amorphous multicomponent oxide with In, Ga and Zn cations in a mole ratio of 2:1:1, O atom (neighbours Ga at 1.80 Å (which has 4 O), Zn at 1.91 Å (4 O), In at 2.19 Å (5 O); 2.47 Å from the defect) at interstitial H (charge -1; as H on metal; nearest metals In at 1.8 Å, Zn at 2.0 Å, In at 2.8 Å, In at 2.9 Å and Ga at 2.9 Å) by HSE06 on r2SCAN geometries (remark: such values missed their lab check; a learned potential made the glass; usually not the lowest form at this charge) -> C_Q (e²qQ/h) of ¹⁷O 4.34 MHz, electric-field-gradient (EFG) asymmetry η 0.35
a-InGaZnO$_4$ at a low density of 5.53 g/cm³, O atom (bonded to 2 In and 2 Zn; 3.23 Å from the defect) at an O vacancy (charge 0; the missing O was bonded to 1 In and 2 Ga; nearest metals Ga at 1.6 Å, In at 1.7 Å, Ga at 2.5 Å, Zn at 3.0 Å and Ga at 3.5 Å) by HSE06 on r2SCAN geometries (remark: such values missed their lab check; a learned potential made the glass) -> C_Q (e²qQ/h) of ¹⁷O -4.28 MHz
amorphous In-Ga-Zn oxide (In:Ga:Zn = 1:1:2), O atom (bonded to 1 In, 1 Ga and 1 Zn; 3.29 Å from the defect) at an O vacancy (charge +2; the missing O was bonded to 1 Ga and 2 Zn; nearest metals Zn at 1.9 Å, Zn at 2.1 Å, Ga at 2.6 Å, Ga at 3.1 Å and Zn at 3.2 Å) by DFT-r2SCAN (remark: such values missed their lab check; a learned potential made the glass) -> C_Q (e²qQ/h) of ¹⁷O 6.05 MHz, electric-field-gradient (EFG) asymmetry η 0.13
amorphous Ga-Zn oxide (Ga:Zn = 5:1), O atom (bonded to 3 Ga; 3.75 Å from the defect) at an O vacancy (charge +2; the missing O was bonded to 2 Ga and 1 Zn; nearest metals Ga at 2.0 Å, Zn at 2.4 Å, Ga at 2.9 Å, Ga at 3.0 Å and Ga at 3.1 Å) by LAK on r2SCAN geometries (remark: such values missed their lab check; a learned potential made the glass; includes a lasting rearrangement of the glass) -> C_Q (e²qQ/h) of ¹⁷O 5.43 MHz
amorphous multicomponent oxide with In, Ga and Zn cations in a mole ratio of 1:3:6, O atom (bonded to 1 In, 1 Ga and 2 Zn; 3.07 Å from the defect) at interstitial H (charge -1; as H on metal; nearest metals Ga at 1.6 Å, Ga at 2.3 Å, Zn at 2.6 Å, Zn at 3.1 Å and Zn at 3.3 Å) by LAK on r2SCAN geometries (remark: such values missed their lab check; a learned potential made the glass; usually not the lowest form at this charge; the sign means little, as η is near 1) -> C_Q (e²qQ/h) of ¹⁷O -2.57 MHz
amorphous Ga$_2$O$_3$ (a-Ga$_2$O$_3$), O atom (bonded to 3 Ga; 3.51 Å from the defect) at interstitial H (charge +1; as a hydroxyl; nearest metals Ga at 2.5 Å, Ga at 2.6 Å, Ga at 2.9 Å, Ga at 3.0 Å and Ga at 3.3 Å) by LAK on r2SCAN geometries (remark: such values missed their lab check; a learned potential made the glass) -> C_Q (e²qQ/h) of ¹⁷O 3.44 MHz